Simulation summary

With r²SCAN+rVV10, we obtain for ZrSn3Se8 in R-3m (remark: doubtful: it includes the strain energy of another functional's geometry) an enthalpy of formation of -0.67 eV/atom.
Calculations on NbMo in Imma with HSE06 (remark: doubtful: it includes the strain energy of another functional's geometry) yield an enthalpy of formation of -0.14 eV/atom.